DFT results

H-covered Si(100)-(2×1) at 1 ML (one H per dimer atom), reaction Si-H* + SiMe3(OEt) → Si-SiMe3* + EtOH (ligand exchange on a hydrogen-ended surface), 1.18 nm² supercell; ωB97M-V//r²SCAN+rVV10 with a CCSD(T) cluster correction (remark: not checked against measurements); adsorption energy of the reactant before it reacts (negative values mean binding): -0.47 eV; energy change on going from the separated reactants to the separated products: 0.64 eV; reaction energy to the adsorbed product state, referenced to the separated reactants, before desorption: 0.25 eV; energy required to desorb the gaseous product: 0.39 eV
α-cristobalite SiO$_2$(101) with 4.9 Q3 silanols per nm², etch step (*O)2(*S)SiF + H(g) → (*O)(*S)SiF• + *OH (H• breaking the Si-O back bond, from the O side; S in place of one of the site's O neighbours), 1.63 nm² supercell; ωB97M-V//r²SCAN+rVV10 (remark: not checked against measurements); ΔE$_{ads}$ before reaction (negative if bound): 0.03 eV; energy of reaction, separated reactants to product: 0.88 eV; energy of reaction at the most stable site found, referenced to the separated reactants: 0.72 eV